Laves phase Mg2Cu3Si (10-10) surface, 8.6 Å film by PET-MAD-S 1.6 (machine-learned potential) => surface formation energy 1.39 J/m2
CoNi3Al4 (Im-3m), neutral B interstitial, 32-atom cell by DFT (PBE) (remark: doubtful: a missing or small moment may come from starting with too little spin, or none) => density of states within about 0.4 eV of the Fermi energy 0.496 states/eV per atom
2H graphite (carbon), neutral interstitial Li atom (Li_i), 48-atom cell, from the pure elements by PET-OMAD-S (machine-learned potential) (remark: doubtful: it includes the strain energy of another functional's geometry) => formation enthalpy -0.52 eV
IrPtO4 (#65), F substitutional on O (F_O) (next to 1 Ir and 2 Pt), 1 in 16 by DFT-LDA => density of states within about 0.4 eV of the Fermi energy 0.557 states/eV per atom
ordered In0.5Ga0.5N, (11-20) thin film, about 8 Å thick (on the ordered crystal's own axes), with Bi for the outermost In by HSE06@PBE => ionization potential 5.41 eV
PtSeTe (#164), Rh substitutional on Pt (Rh_Pt) (next to 6 Te), 1 in 8 by DFT-LDA (remark: doubtful: it includes the strain energy of another functional's geometry) => substitutional energy -0.22 eV
ScNiSi (Pnma), (010) surface, 8.0 Å film by DFT (PBE) => WF 4.03 eV
cobalt monophosphide (100) surface (#62), 7.5 Å film by DFT (r2SCAN) => mean nearest-neighbour distance 2.177 Å, z_max − z_min of the slab's atomic positions 6.812 Å, separation of the closest pair of atoms 2.140 Å
zinc-blende indium phosphide (#216) by DFT (PBE) => lattice parameter a 5.959 Å, D_calc 4.577 g/cm³, mean nearest-neighbour distance 2.580 Å, average nearest-neighbor distance around In (CN = 4) 2.580 Å; vs expt.: a = 5.87 Å (cubic, single crystal), density = 4.787 g/cm³ (300 K)
pyrargyrite (silver thioantimonite), neutral S monovacancy (V_S), 28-atom cell by DFT (PBE) => mean radial shift ⟨Δr⟩ of the defect's first neighbours (negative if inward) -0.597 Å, max. displacement of host atoms 0.906 Å
ordered Mg0.25Cd0.25Zn0.5O (010) surface (#38), 7.9 Å film by DFT (PBEsol) => surface formation energy 2.46 J/m2
CoNiGe2 (010) surface (#26), 11.9 Å film by DFT (PBE) => surface formation energy 1.78 J/m2
RuPdNiSi6 (I4mm), (100) surface, 3.9 Å film by DFT (PBEsol) (remark: doubtful: it includes the strain energy of another functional's geometry) => surface formation energy 1.44 J/m2
zinc silicon nitride (11-20) surface (#160), 6.1 Å film by HSE06@PBE => ionization potential 6.57 eV
rock-salt zirconium nitride (001) surface (#225), 6.9 Å film by optB88-vdW => density of states within about 0.2 eV of the Fermi energy 0.374 states/eV per atom
HfSSe (#164), two-dimensional (2D) nanosheet, 3 layers by PBE+D3(BJ) => ionization potential 5.69 eV
Mg2CdZn3O6 (#156), neutral O monovacancy (V_O) (site 2 of 6), 48-atom cell, from the pure elements by DFT (PBE) (remark: doubtful: it includes the strain energy of another functional's geometry) => formation enthalpy 3.78 eV
ordered SnS1.25Se0.75 (#6), two-dimensional (2D) nanosheet, 2 layers by DFT-LDA (remark: doubtful) => ionization potential 6.24 eV
anti-CdCl2-type caesium oxide (11-20) surface (#166), 4.1 Å film by SCAN => CBM depth below vacuum 0.94 eV; vs expt.: Cs2O (R-3m): electron affinity = 0.6 eV (approximate)
β-silicon nitride by HSE06@PBE => theoretical band gap 5.80 eV; vs expt.: Si3N4 (amorphous): band gap = 5.0 eV (stoichiometric)
ZrNbCN (#123), neutral N monovacancy (V_N), 32-atom cell by DFT (r2SCAN) => density of states within about 0.4 eV of the Fermi energy 0.367 states/eV per atom
SbAsO4 (P21/m) by DFT (r2SCAN) => theoretical band gap 3.51 eV
antimony sulfide, two-dimensional (2D) nanosheet by PBE+D3 => ionization potential 6.34 eV
alpha-cristobalite GeO2 (P41212), (100) surface, 7.5 Å film by DFT (PBEsol) => surface formation energy 0.41 J/m2